Calculated properties

SrZnB2O5 (No. 5), neutral interstitial hydrogen, 27-atom cell, from the pure elements; PBEsol; defect formation energy 2.39 eV
MgSc4Zr (No. 123); PET-MAD-S 1.6 (machine-learned potential); Hill-averaged shear modulus GH 22.45 GPa; E_VRH 58.26 GPa; elastic constant C11 85.49 GPa; elastic constant C12 15.04 GPa; elastic constant C13 41.15 GPa; elastic constant C33 66.29 GPa
Cu2ZnHg3B2Se8 (No. 5); WC (remark: doubtful: it includes the strain energy of another functional's geometry); E_mix (ref. CuHg2BSe4 and CuZn2BSe4, both I-4) -0.814 meV per atom
Hf3PtCu2Zn3 (No. 189), (10-10) facet, 11.8 Å film; PET-MAD-S 1.6 (machine-learned potential); surface energy σ 2.26 J/m^2
TiVWMn (No. 216), chromium on the manganese site, 1 in 8; vdW-DF-C09; DOS near EF (about ±0.4 eV) 1.127 states/eV per atom
BaCaSn (No. 62); optPBE-vdW (remark: doubtful: it includes the strain energy of another functional's geometry); enthalpy of formation -0.74 eV per atom
Ir2PtCo3 (P4/mmm); r2SCAN (remark: doubtful); bulk elastic modulus 240 GPa
Y2MnAsO8 (No. 119), (100) facet, 7.1 Å film; HISS; largest on-site spin moment 1.654 Bohr magnetons
B2 RbH, neutral rubidium vacancy, 32-atom cell, Rb-rich; rSCAN (remark: doubtful: it includes the strain energy of another functional's geometry); defect formation energy 2.23 eV
Rb2SrSnTe4 (I-42m), (001) surface, 11.9 Å film; HSE06; calculated VBM–CBM gap 1.64 eV
Zr2TiSn2Se10 (No. 12), 2D sheet, 1 layer; HSE06+D3; calculated VBM–CBM gap 0.97 eV
Fr2KAlCl6 (No. 225), (110) facet, 15.0 Å film; HSE06; conduction band minimum below the vacuum level 1.90 eV
Hf8C2N3 (No. 12), neutral hafnium vacancy (next to 2 C and 2 N), 26-atom cell; LDA; DOS near EF (about ±0.4 eV) 0.496 states/eV per atom
Y2Sb (No. 139), (100) facet, 6.6 Å film; HSE06 (remark: doubtful: it includes the strain energy of another functional's geometry); surface energy σ 0.91 J/m^2
ZrPd4Al3 (R-3m), (10-10) surface, 3.8 Å film; PBEsol; electron work function 3.91 eV
Ag3CuCo2Sn2 (R-3m); HSE06; DOS near EF (about ±0.4 eV) 0.228 states/eV per atom
YZrCo2 (P4/mmm); PBEsol; bulk elastic modulus 113 GPa
AlB2-type BaGa2, (11-20) facet, 13.1 Å film; r2SCAN; electron work function 3.12 eV
NbMo2ReS8 (No. 25); v2-sregTM; DOS near EF (about ±0.4 eV) 0.384 states/eV per atom
Ag2PdCoF6 (No. 2), (110) facet, 6.4 Å film; PBEsol+U; conduction band minimum below the vacuum level 6.19 eV
InGa7Te4S4 (No. 156), arsenic on the tellurium site (site 2 of 4), 1 in 12; HSE06+D3(BJ); calculated widest DOS gap near the Fermi level EF 0.349 eV; calculated energy gap between occupied and unoccupied states 0.000 eV
SiO2 (No. 72), iridium on the silicon site (site 1 of 2), 16.7% Ir; evGW0@r2SCAN; calculated widest DOS gap near the Fermi level EF 3.551 eV; calculated energy gap between occupied and unoccupied states 3.551 eV; vs observed: undoped SiO2 (phase not stated): band gap 9.0 eV (indirect)
Sc2CoSiGe (No. 12); PBEsol; bulk elastic modulus 124 GPa
GeBi4Te7 (No. 164), yttrium on the bismuth site (site 2 of 2), 1 in 16; r2SCAN+rVV10; substitution energy E_sub -3.37 eV